ZnN6 (space group P21/c, No. 14) (+1% biaxial strain in the (001) plane) was studied in rVV10 (remark: without LO-TO splitting), where its highest zone-center phonon equals 2174 cm-1.